Computed values

* Co2 Ge2 Ru4 Si1 (Amm2): r²SCAN ρ 9.713 g cm⁻³, avg. NN distance r_NN 2.464 Å, a-axis lattice constant 2.889 Å, b lattice parameter 11.97 Å, c lattice constant 6.878 Å, mean Ru–neighbor distance (12 nearest neighbors) 2.697 Å
* Ba1 Sc1 Si1 (P4/nmm): r²SCAN-L density of states N(E) averaged over approximately E_F ± 0.2 eV 1.020 states/eV per atom
* PtV2Se6 (C2/m), sheet, 1 layer: r²SCAN magnetic moment 0.3 Bohr magnetons per atom
* Al1 Co1 Mn2 (F-43m), Li-for-Al substitution (Li_Al), site fraction 1/8: r²SCAN calculated occupied-unoccupied gap 0.000 eV
* Ag1 Pd1 Zn2 (Fm-3m), Pt-for-Pd substitution (Pt_Pd), site fraction 1/8: r²SCAN+SOC density of states N(E) averaged over approximately E_F ± 0.4 eV 0.295 states/eV per atom
* A15 chromium, vanadium substitutional (14-fold site), site fraction 1/32: r²SCAN+rVV10 density of states N(E) averaged over approximately E_F ± 0.4 eV 0.683 states/eV per atom
* Al1 Cu1 Hf1 Ir1 (F-43m): LDA calculated bandgap energy 0.0 eV
* SrPtGa3 (I4mm), (100) surface, 6.5 Å film: GGA-PBEsol surface energy per unit area 1.0 J m⁻²
* C2 Cu1 Sc2 (C2/m): r²SCAN a-axis lattice constant 10.33 Å, b lattice parameter 4.678 Å, c lattice constant 6.573 Å, ρ 4.277 g cm⁻³, avg. NN distance r_NN 2.036 Å, angle β between the conventional lattice vectors a and c 119.8 °
* A15 Ta3Au, Co-for-Ta substitution (Co_Ta), site fraction 1/24: GGA-PBEsol substitution energy E_sub 0.3 eV
* ScNbN2 (P63/mmc), (11-20) surface, 6.1 Å film: MACE-MPA-0 (machine-learned potential) surface energy per unit area 2.3 J m⁻²
* Ga1 Se1 Zr1 (100) (P4/nmm), 3.7 Å thick film: HSE calculated bandgap energy 0.0 eV
* Al2 As1 N1 (Pmn21): r²SCAN average volume per atom 15 A^3/atom
* Cr4AlB6 (Cmmm), Ge substituting for Al, 1 in 4: r²SCAN substitution energy E_sub 1.7 eV
* Nb1 Ni1 P2 (11-20) (P63/mmc), 8.4 Å thick film: r²SCAN work function Φ 4.5 eV
* Co1 Cu1 (R3m): GGA-PBEsol density of states N(E) averaged over approximately E_F ± 0.4 eV 0.854 states/eV per atom, spin polarisation of the electronic states near the Fermi level -57.82 %, maximum spin magnetic moment on a single atom 1.637 μB